DFT results

PBEsol+SOC run on (0 0 1) RuCs4O4 surface (#87), 5.9 Å film (remark: not the ground state; doubtful: it includes the strain energy of another functional's geometry) finished: surface energy = 0.15 J/m²
PBEsol run on PbBa2F6 (#71) finished: hole mass (harmonic mean over directions) = 2.939 m_e, shear modulus (Hill average) = 24.62 GPa, Young's modulus (Hill average) = 65.75 GPa, Poisson's ratio (Hill average) = 0.336, longitudinal speed of sound in a polycrystal = 4.107 km/s, transverse speed of sound in a polycrystal = 2.043 km/s